| Crystal | System | Method | Remark | Atom-projected weight of Re at the conduction band edge E_C [%] | Spin splitting at the bottom of the conduction band (E_minority − E_majority) [eV] |
|---|---|---|---|---|---|
| Re-substituted 2H-WSe2 (P63/mmc, 4.17% of W replaced, N_Re = 6.7×10²⁰ cm⁻³) | bulk layered crystal, periodic array of neutral dopants, at the undoped r2SCAN+rVV10 lattice, site symmetry mm2, no spin-orbit coupling | r²SCAN on r²SCAN+rVV10 geometries | not checked against measurements; another form is close in energy, and other methods may prefer it | 7.9 | -0.076 |